First-principles data

HSE06+D3(BJ) gives O1-NiO2 (-0.75% uniaxial strain along [1-100]) a theoretical smallest direct gap of 2.606 eV.
In experiments on CrSi2 (P6222), the smallest direct gap is 0.67 eV (optical absorption). HSE06 gives CrSi2 [Fddd] a theoretical smallest direct gap of 1.094 eV.
r2SCAN gives In2Te5 [I4/m, no. 87] (-4.5% biaxial strain in the (001) plane, other dimensions held) a theoretical smallest direct gap of 1.071 eV.
r2SCAN50 predicts that LiCa2PO [P4/mmm, no. 123] has a theoretical smallest direct gap of 3.498 eV.
HSE06 gives Cs3AuI2 [I4/mmm, no. 139] a theoretical smallest direct gap of 3.415 eV.
Experiment gives unstrained AgGaO2 (β, cristobalite structure, Pna21) a band gap of 2.18 eV. DD-PBE0 predicts that alpha-AgGaO2 (+3% shear strain between [11-20] and [0001]) has a theoretical smallest direct gap of 3.522 eV.
PBEsol predicts that ordered Cs0.5Rb0.5MgAs [P4mm, no. 99] has a theoretical smallest direct gap of 1.200 eV.
HSEsol gives YSc2InN4 [Pmmm] a theoretical smallest direct gap of 1.724 eV.